a-InGaZnO (In:Ga:Zn = 1:4:1), Zn atom (bonded to 4 O; to 5 O without the defect; 2.71 Å from the defect) at an O vacancy holding one H (charge +1; as H on metal; the missing O was bonded to 2 Ga and 1 Zn; nearest metals Ga at 1.7 Å, Ga at 2.2 Å, Zn at 2.7 Å, Ga at 2.9 Å and Ga at 3.5 Å) by LAK on r2SCAN geometries (remark: such values missed their lab check; a learned potential made the glass) → ⁶⁷Zn C_Q 26.9 MHz
an extra C atom in amorphous TaN, mean over cells, no tunneling by r2SCAN + harmonic transition-state theory (remark: not checked against measurements; a most stable site has a host atom moved to another place, and a lower one may have been missed; an unconverged hop may be higher; leaves out a cell with no converged saddle; for H in metallic glasses such barriers are mostly above the measured ones; a learned potential made the glass; may be off by several orders of magnitude) → log10 of the diffusion coefficient in m²/s at 25 °C -78.6, log10 of the diffusion coefficient in m²/s at 100 °C -64.1, log10 of the diffusion coefficient in m²/s at 400 °C -38.4
zinc(II) oxide, palladium-on-zinc substitution (PdZn), charge 0, spin 1, about Cs symmetry, nucleus: Zn with 4 O at 1.97 to 1.98 Å, 3.2 Å from the atom with the most spin by r2SCAN on HSE06 geometries → ⁶⁷Zn quadrupolar coupling constant C_Q 3.21 MHz, spin density integrated over the atom's Voronoi cell 0.003 electrons
reactant complex (RC) of the protolysis Ga(C2H5)3(g) + CH3SH(g) → Ga(C2H5)2(CH3S)(g) + C2H6(g), singlet spin state by PBE0-D3(BJ)//ωB97X-D3(BJ) (remark: not checked against measurements) → relative enthalpy ΔH at 298 K (isolated reactants taken as zero) -48.8 kJ mol⁻¹
Mg atom occupying an Nb site in amorphous NbN, sample mean, one value per site by DFT (r2SCAN) (remark: not checked against measurements; a learned potential made the glass; only 2 sites gave a value; sites were chosen for an easy hop of the host's atom) → binding energy with an adjacent niobium vacancy, positive when binding is favorable 0.13 eV, E_m into a neighbouring V_Nb 0.74 eV, difference in vacancy-mediated diffusion activation energy from Nb self-diffusion, taken as barrier difference less vacancy binding energy -1.60 eV
hydroxylated (010) face of beta-Ga2O3 bearing 5.8 terminal and 5.8 bridging OH groups per square nanometer, surface O atom (bonded to H, and to O of the adsorbate; 0.2 Å above the adsorbate-free surface's top heavy atom) beside reacted atomic O (turned into HO2 (with OH from the slab, on Ga)), surface coverage 0.73 nm⁻² by HSE06 ΔSCF on r2SCAN+rVV10 geometries (remark: its lab check passed, but had no case like this; other products may be lower; less sure, as electrons probably drifted into a level that the hole pulls down) → E_B(O 1s) (adsorbate-free surface E_vac = 0, calibrated to one experimental line) 538.91 eV, ΔBE(O 1s) vs. the substrate peak 3.15 eV
the aqueous cleavage of the Si-N bond of Si(OH)3-NHSiF3 (a cluster model of silicon nitride) by OH⁻, 3 further explicit waters, etchant at 1 mol/L, associative path by ωB97M-V/SMD//B3LYP-D4 (remark: this method missed its lab check; the change with temperature is unreliable; ωB97M-V's Si-N barriers are far below those from measured etch rates) → maximum Gibbs energy rise from the reactants or any minimum to a later transition state at 80 °C 59.9 kJ mol⁻¹, base-10 logarithm of the per-bond Eyring rate in s⁻¹ at 80 °C and an etchant concentration of 1 mol L⁻¹ 4.0
Sb3 cluster adsorbed on clean InP(110), lowest-energy structure found, unreacted with the surface by rev-vdW-DF2 (remark: the same calculation in r2SCAN+rVV10 missed its lab check) → average adatom–adatom binding energy per atom of the cluster, isolated-adatom reference (positive = attractive) 0.50 eV, adatom detachment energy (one atom, final state an isolated adatom) 0.83 eV, binding energy per atom relative to free atoms (positive = bound) 2.68 eV
α-cristobalite SiO2(101) with 4.9 single silanols per nm², reaction O-B(OiPr)2* + H2O → O-B(OH)(OiPr)* + iPrOH (co-reactant's ligand exchange; following O-H* + B(OiPr)3 → O-B(OiPr)2* + iPrOH; the grafted B is bonded to one O of the surface), 1.63 nm² cell by r2SCAN+rVV10 → TS bond length of the new B-O bond 1.55 angstrom, H-O distance at the transition state (a bond that the reaction forms, shorter of two) 1.13 Å, H-O distance at the transition state (a bond that the reaction forms, longer of two) 1.32 Å, interatomic O-H distance at the TS for the shorter of two bonds that break 1.12 angstrom, interatomic O-H distance at the TS for the longer of two bonds that break 1.32 angstrom, TS bond length of the scissile B-O bond 1.58 angstrom
the first transition state in the aqueous cleavage of the Si-N bond of Si(NHSiH3)(OH)2-NHSiH3 (a cluster model of silicon nitride) by H2F3⁻, 3 further explicit waters, etchant at 1 mol/L, associative path; at this point: Si-F forms and H transfer by B3LYP-D4/C-PCM → distance between the central Si and the leaving N 1.884 angstrom, modulus of the imaginary frequency ω_i 96 cm-1, Si···F distance for the bond being formed 2.436 angstrom, angle between the incoming and leaving groups at the reaction center 174 deg
amorphous In-Zn oxide (In:Zn = 1:2), In atom (bonded to 4 O; to 5 O without the defect; 3.27 Å from the defect) at an O vacancy holding two H (charge +2; as one H on metal and a hydroxyl; the missing O was bonded to 2 In and 2 Zn; nearest metals Zn at 1.9 Å, In at 2.4 Å, Zn at 2.7 Å, In at 2.7 Å and Zn at 3.1 Å) by DFT (r2SCAN) (remark: such values missed their lab check, which had only other elements; a learned potential made the glass) → ¹¹⁵In C_Q 268 MHz, η_Q 0.74
amorphous oxide of In and Zn in the atomic ratio 1:3, O atom (bonded to 1 In and 4 Zn; 2.77 Å from the defect) at an O vacancy holding one H (charge -1; as H on metal; the missing O was bonded to 1 In and 3 Zn; nearest metals Zn at 1.9 Å, Zn at 2.0 Å, Zn at 2.1 Å, In at 2.2 Å and Zn at 3.1 Å) by HSE06 on r2SCAN geometries (remark: such values missed their lab check; a learned potential made the glass; it may ionize in a larger cell; metals trap two of the electrons, and in HSE06 such forms are almost never as stable as charge +1) → ¹⁷O quadrupolar coupling constant C_Q -1.76 MHz